Computed values

According to DFT-r2SCAN, Sr2Mg12Sn7 (P-3) has a ρ × λ (worst axis) of 398 ×10⁻¹⁶ Ω m².
According to DFT-r2SCAN, Ga6 La2 Sn1 (P3̄m1) has a ρ × λ (worst axis) of 19.7 ×10⁻¹⁶ Ω m².
According to DFT-r2SCAN, Pt1 Ru4 Sc5 (P4/mmm) has a ρ × λ (worst axis) of 11.6 ×10⁻¹⁶ Ω m².
At the DFT-r2SCAN level, As1 Ba2 Pt6 Zn1 (C2/m) shows a ρ × λ (worst axis) of 57.7 ×10⁻¹⁶ Ω m².
At the DFT-r2SCAN level, Fe1 Rh2 Zr5 (Pbam) shows a ρ × λ (worst axis) of 31.3 ×10⁻¹⁶ Ω m².
According to DFT-r2SCAN, Ba2 Ca3 Sr6 (Immm) has a ρ × λ (worst axis) of 73.6 ×10⁻¹⁶ Ω m² and a degree of spin polarization of the current of 18 %.
According to DFT-r2SCAN, In3 Rh1 Sc3 Si2 (P6̄2m) has a ρ × λ (worst axis) of 31.7 ×10⁻¹⁶ Ω m².
According to r2SCAN+rVV10, Ni1 Pd2 Sr8 (C2/m) has a ρ × λ (worst axis) of 60.3 ×10⁻¹⁶ Ω m² and a degree of spin polarization of the current of -16 %.
According to DFT-r2SCAN, In5 La4 Ru2 (P2/m) has a ρ × λ (worst axis) of 28.0 ×10⁻¹⁶ Ω m².
At the DFT-r2SCAN level, Ca2 Pt1 Zn5 (Cmcm) shows a ρ × λ (worst axis) of 19.4 ×10⁻¹⁶ Ω m².
According to DFT-r2SCAN, Ir1 La1 Rh1 Si2 (I4̄m2) has a ρ × λ (worst axis) of 25.9 ×10⁻¹⁶ Ω m².
According to DFT-r2SCAN, FeIr3Zn2 (Cmmm) has a ρ × λ (worst axis) of 25.4 ×10⁻¹⁶ Ω m².